Calculations on gaseous MnBr(CO)3 (name: bromotricarbonylmanganese) with CCSD(T)//ωB97X-D3(BJ) (remark: not checked against measurements) yield a vertical ionization energy of 9.34 eV.
With ωB97M-V//ωB97X-D3(BJ), we obtain for gaseous CoCp(SMe2) (name: (cyclopentadienyl)(dimethyl sulfide)cobalt) (remark: not checked against measurements) a vertical ionization energy of 5.93 eV and an adiabatic ionization energy of 5.86 eV.
Calculations on gaseous VCp(OH) (name: (cyclopentadienyl)(hydroxo)vanadium) with ωB97M-V//ωB97X-D3(BJ) (remark: not checked against measurements) yield a vertical ionization energy of 7.05 eV and an adiabatic ionization energy of 6.91 eV.
With B2GP-PLYP-D3(BJ)//ωB97X-D3(BJ), we obtain for gaseous Cu(nacnac)(SMe2) (name: (dimethyl sulfide)(N,N'-dimethyl-2,4-pentanediiminato)copper) (remark: not checked against measurements; spin-contaminated) a vertical ionization energy of 6.40 eV and an adiabatic ionization energy of 6.26 eV.
Calculations on gaseous SeH(NiPr2) (name: (diisopropylamido)hydridoselenium) with CCSD(T)//ωB97X-D3(BJ) (remark: not checked against measurements) yield a vertical ionization energy of 8.25 eV, an adiabatic electron affinity (the anion is in loosely held pieces) of 0.63 eV and an anion vertical detachment energy (the anion is in loosely held pieces) of 2.52 eV.
Calculations on gaseous CoCp(CO)(py) (name: carbonyl(cyclopentadienyl)(pyridine)cobalt) with r2SCAN-D4//ωB97X-D3(BJ) (remark: not checked against measurements; a ground state's spin is unsure) yield a vertical ionization energy of 5.94 eV, an adiabatic ionization energy of 5.41 eV, a vertical electron affinity of 0.59 eV and an adiabatic electron affinity of 0.95 eV.
With ωB97M-V//ωB97X-D3(BJ), we obtain for gaseous P(iPr)3 (name: triisopropylphosphine) a vertical ionization energy of 7.92 eV.
With CCSD(T)//ωB97X-D3(BJ), we obtain for gaseous SeH(OSiMe3) (name: hydrido(trimethylsiloxo)selenium) (remark: not checked against measurements) a vertical ionization energy of 8.89 eV, an adiabatic ionization energy of 8.33 eV, an adiabatic electron affinity of 0.97 eV and an anion vertical detachment energy of 2.77 eV.